| compound | space group | system | method | remark | result | expt. |
|---|---|---|---|---|---|---|
| CrF$_3$ | R$\bar{3}$c | - | vdW-DF2 | - | largest spin moment on one atom 2.739 μB | ordered moment 3 μB (rhombohedral VF3 type, for Cr, neutron diffraction) |
| rock-salt TiN | Fm-3m | Sn substituting for Ti, 1 in 16 | PBE | - | density of states within about 0.4 eV of the Fermi level 0.387 states/eV per atom | - |
| CdSe$_2$O$_5$ (001) surface | C2/c | thickness t = 5.2 Å | PBEsol+D3 | - | ionization energy 6.54 eV | - |
| Ca2SbCl | P3m1 | - | LDA | doubtful: it includes the strain energy of another functional's geometry | formation energy -1.57 eV/atom | - |
| InAuPdPt | Pmm2 | - | vdW-DF2 | doubtful: it relaxed to a cell whose proportions differ from the given one's by over 8% | density of states within about 0.2 eV of the Fermi level 0.346 states/eV per atom; mean Fermi velocity 7.485 10⁵ m/s | - |
| GeCSi6O16 | P-4 | - | PBEsol | - | mean electron effective mass 0.65 m_e | - |
| BaMg2P2 | P-3m1 | Ag substituting for Mg, 1 in 12 | LDA | doubtful: it includes the strain energy of another functional's geometry | substitution energy 1.99 eV | - |
| YInGaAlN4 | Cm | - | PBEsol | - | longitudinal speed of sound in a polycrystal 6.244 km/s; transverse speed of sound in a polycrystal 3.053 km/s; elastic Debye temperature 426.8 K | - |
| Sn2SiGe3 | Cm | - | GFN1-xTB (tight binding) | - | shear modulus (Hill average) 25.35 GPa; Young's modulus (Hill average) 67.55 GPa; highest zone-centre vibration of the computed cell 357.0 cm⁻¹; energy of mixing from SnSi2 and SnGe2 in the Cm structure -60.93 meV/atom; Poisson's ratio (Hill average) 0.332; Vickers hardness (empirical estimate) 3.828 GPa | - |
| Si$_5$GeN$_8$ | Pm | - | PBE | - | lattice constant a 7.722 Å; lattice constant b 2.957 Å; lattice constant c 7.746 Å | - |
| anti-CdCl2-type Cs2O | R-3m | F substituting for O, under +2% of biaxial strain in the (0001) plane, 14.3% F | PBEsol | - | lattice constant a 4.207 Å; lattice constant c 25.97 Å; mean distance from the doped site to its 6 nearest neighbours 2.955 Å; change in volume per atom 28.06 % | - |
| FeMgClI$_2$Br | - | two-dimensional (2D) nanosheet | LAK | - | largest spin moment on one atom 3.543 μB | - |
| MnCuSe$_2$ (11$\bar{2}$0) surface | R$\bar{3}$m | thickness t = 5.6 Å | PBE | - | surface energy 0.60 J/m2 | - |
| Nb$_3$TaN$_4$ (11$\bar{2}$0) surface | P$\bar{6}$m2 | thickness t = 5.9 Å | PBEsol | - | work function 3.94 eV | - |
| NbZrCN | R3m | neutral V$_{Nb}$, 28-atom supercell | LDA | - | density of states within about 0.4 eV of the Fermi level 0.259 states/eV per atom | - |
| Al$_3$Ga$_2$As$_3$Sb$_2$ (11$\bar{2}$0) surface | R3m | thickness t = 8.3 Å | PBE | doubtful: it includes the strain energy of another functional's geometry | surface energy 0.49 J/m2 | - |
| Hf$_2$S$_3$Se | P3m1 | neutral Hf$_{i}$, relative to the pure elements, supercell of 24 atoms | PBE | doubtful: it includes the strain energy of another functional's geometry | formation energy -1.19 eV | - |
| Ca$_2$SrPBi | - | (110)-oriented slab, roughly 9 angstroms thick, using the ordered phase's crystallographic axes, outermost bismuth atoms replaced by arsenic | PBE | - | electron affinity 3.22 eV | - |
| Pd$_2$Hf (110) surface | I4/mmm | thickness t = 7.3 Å | PBE | - | density of states within about 0.2 eV of the Fermi level 0.565 states/eV per atom | - |
| A-type Y$_2$O$_3$ | - | - | PBEsol | - | mean electronic relative permittivity 4.502; long-wavelength refractive index (mean over directions) 2.122; birefringence (extraordinary less ordinary index) -0.042 | Y2O3 (Ia-3): electronic permittivity 3.7 (square of refractive index), refractive index 1.92 (average index) |
| Ti$_2$SSe$_3$ | P3m1 | I$_{Se}$ (site 2 of 3), 1 of 12 replaced | PBE+D3(BJ) | - | lattice constant a 3.464 Å; lattice constant c 11.85 Å; mean distance from the doped site to its 3 nearest neighbours 2.776 Å; change in volume per atom 3.332 % | - |
| Zr$_4$CaSrBa$_2$O$_{12}$ | I4/mmm | - | rigid-ion Morse (force field) | - | volume 14.5 Å³/atom | - |
| AlYScN$_3$ | P3m1 | Cd$_{Y}$, 1 of 4 replaced | PBE | doubtful: a missing or small moment may come from starting with too little spin, or none | net spin moment of the cell 0.000 μB; largest spin moment on one atom 0.000 μB | - |
| Mo$_2$WS$_6$ | Cm | two-dimensional (2D) nanosheet, 1-layer-thick film | HSE06@PBE | - | calculated smallest direct gap 2.385 eV | - |